Calculations on ScAg2Mg in Fm-3m (on the lattice of ScAg2Al) with DFT-LDA yield an electronic density of states near the Fermi level (within about 0.2 eV) of 0.603 states/eV per atom and an average band velocity magnitude at E_F of 5.487 10⁵ m/s.
Calculations on AgBaAs in P-6m2 with DFT-LDA yield an electronic density of states near the Fermi level (within about 0.2 eV) of 0.230 states/eV per atom and an average band velocity magnitude at E_F of 2.014 10⁵ m/s.
Calculations on ε-titanium(II) hydride in #139 with DFT-LDA yield an electronic density of states near the Fermi level (within about 0.2 eV) of 0.390 states/eV per atom, a ħω_p (directional average) of 3.164 eV, an ω_p (basal plane) of 3.135 eV, a bare c-axis plasma frequency ω_p,c of 3.219 eV, a ρ × λ (directional average) of 14.90 10⁻¹⁶ Ω m² and a basal-plane ρλ of 15.18 10⁻¹⁶ Ω m².
Calculations on ordered Mo0.5W0.5N in #187 with DFT (r2SCAN) yield an electronic density of states near the Fermi level (within about 0.2 eV) of 0.520 states/eV per atom, an average band velocity magnitude at E_F of 6.335 10⁵ m/s, a ħω_p (directional average) of 7.688 eV, an ω_p (basal plane) of 7.337 eV, a bare c-axis plasma frequency ω_p,c of 8.348 eV and a ρ × λ (directional average) of 5.639 10⁻¹⁶ Ω m².
With DFT (PBEsol), we obtain for ZrWAlC in #186 an electronic density of states near the Fermi level (within about 0.2 eV) of 0.454 states/eV per atom, a G_Hill of 116.5 GPa, a modulus of elasticity (Hill average) of 286.0 GPa, a C11 of 312.3 GPa, a C12 of 85.53 GPa and a C13 of 118.6 GPa.
Calculations on fluorite-type gold dialuminide (+2% biaxial strain in the (001) plane) with WC yield an electronic density of states near the Fermi level (within about 0.2 eV) of 0.304 states/eV per atom and an average band velocity magnitude at E_F of 10.57 10⁵ m/s.
With DFT (r2SCAN), we obtain for hcp Sc in P63/mmc (at 4 GPa) an electronic density of states near the Fermi level (within about 0.2 eV) of 1.682 states/eV per atom and an average band velocity magnitude at E_F of 2.745 10⁵ m/s.
Calculations on NiWMoAl in #216 with DFT (r2SCAN) (remark: doubtful: a missing or small moment may come from starting with too little spin, or none) yield an electronic density of states near the Fermi level (within about 0.2 eV) of 0.763 states/eV per atom, an average band velocity magnitude at E_F of 3.226 10⁵ m/s, a ħω_p (directional average) of 4.283 eV and a ρ × λ (directional average) of 10.20 10⁻¹⁶ Ω m².
With DFT (PBE), we obtain for AuPd2In in P-3m1 (on the lattice of AuAg2In) an electronic density of states near the Fermi level (within about 0.2 eV) of 0.522 states/eV per atom and an average band velocity magnitude at E_F of 5.663 10⁵ m/s.
With WC, we obtain for AlB2-type niobium diboride in #191 (-0.5% uniaxial strain along [0001]) an electronic density of states near the Fermi level (within about 0.2 eV) of 0.333 states/eV per atom, an average band velocity magnitude at E_F of 8.290 10⁵ m/s, a total energy per atom referenced to zero strain of 0.314 meV/atom and an applied uniaxial stress (σ > 0 for tension) of -1.812 GPa.
With DFT (PBEsol), we obtain for VGa2 in #191 an electronic density of states near the Fermi level (within about 0.2 eV) of 0.721 states/eV per atom, an average band velocity magnitude at E_F of 2.812 10⁵ m/s, a ħω_p (directional average) of 3.796 eV, an ω_p (basal plane) of 3.438 eV, a bare c-axis plasma frequency ω_p,c of 4.428 eV and a ρ × λ (directional average) of 12.96 10⁻¹⁶ Ω m².
With DFT (r2SCAN), we obtain for TaTi2C2N in #164 an electronic density of states near the Fermi level (within about 0.2 eV) of 0.333 states/eV per atom.